{"compound": "(100)-oriented barium disilicate surface", "space_group": "C2/c, No. 15", "system": "outermost layer half a plane of O, subsurface half a plane of SiO, half a plane of SiO, half a plane of O and O, from the bulk band edges", "method": "HSE06", "EA [eV]": 1.95}
{"compound": "(100)-oriented Aurivillius-phase strontium bismuth niobium oxide surface", "space_group": "Cmc21, No. 36", "system": "outermost layer half a plane of O, subsurface Bi, from the bulk band edges", "method": "r2SCAN", "EA [eV]": 5.04}
{"compound": "(10-10)-oriented GaCo2Ge2 surface", "space_group": "P-3m1, No. 164", "system": "outermost layer Ga, subsurface CoGe", "method": "r2SCAN", "workfunction [eV]": 4.17}
{"compound": "Bi4KF13", "space_group": "I-4, No. 82", "system": "substitutional Ba on the K site (Ba_{K}), optimal growth conditions for forming the defect", "method": "r²SCAN with HSE06 band edges", "defect formation energy at the valence band maximum (q = +1) [eV]": -4.13, "defect formation energy at the valence band maximum (q = -1) [eV]": 7.14}